At the r2SCAN-D4//ωB97X-D3(BJ) level, the vapor-phase ligand metathesis of Ti(CH3)Cl3 with SiH2Cl2 giving TiH(CH3)Cl2 and SiHCl3 (remark: not checked against measurements) shows a reaction enthalpy at 298 K of 106.3 kJ/mol.